{"compound": "Mg₃CuAg₄", "space_group": "C222", "method": "EAM (force field)", "remark": "doubtful: it relaxed to a cell whose proportions differ from the given one's by over 8%", "bulk modulus [GPa]": 79}